Calculated properties

Formula & Space group & Theory & Spectral reflectance R(λ) at 450 nm [%] & Spectral reflectance R(λ) at 550 nm [%] & Spectral reflectance R(λ) at 633 nm [%] & Spectral reflectance R(λ) at 650 nm [%] \\
\hline
tetragonal MgBa$_4$ & I4/mmm, no. 139 & DFT (r2SCAN) & 45 & 51 & 52 & 52 \\